CaBa2O2F2 (1 0 3) (I4/mmm), outermost layer a half layer of O, subsurface F | DFT-r2SCAN | surface relaxation Δz of the outer O atoms (relative to the slab center, outward positive) -0.25 angstrom
tungstenite (tungsten disulfide) (P6_3/mmc), sodium-for-tungsten substitution, optimal growth conditions for forming the defect | r²SCAN+rVV10 with HSE06 band edges (remark: further charges may be stable) | defect formation energy at the valence band maximum (q = 0) 4.45 eV | defect formation energy at the valence band maximum (q = -1) 4.71 eV | defect formation energy at the valence band maximum (q = -2) 5.67 eV | defect formation energy at the valence band maximum (q = -3) 7.21 eV
Nb2PS10 (0 1 0) (P2_12_12), outermost layer S, subsurface 4 S, from the bulk band edges | r²SCAN+rVV10 | ionization potential (IP) 6.05 eV
Mg4SnSe6 (Cc), self-trapped electron | r²SCAN+rVV10 (remark: no self-trapped carrier was found) | E_trap 0.00 eV